First-principles data

HSE predicts that amorphous Sr₀.₅Si₀.₃Al₀.₂O₁.₄ (remark: a learned potential made the glass) has a computed electronic band gap taking tail states into account of 5.056 eV.

r²SCAN+rVV10 gives amorphous Ti₀.₈₄Zr₀.₁₆Ox (remark: a learned potential made the glass) an amorphous limit of thermal conductivity (Cahill–Pohl) at room temperature of 1.2 W/(m·K), a high-temperature amorphous limit of thermal conductivity (Cahill–Pohl) of 1.4 W/(m·K), a longitudinal elastic wave speed of 6.33 km s⁻¹ and a transverse sound velocity vt of 3.36 km s⁻¹.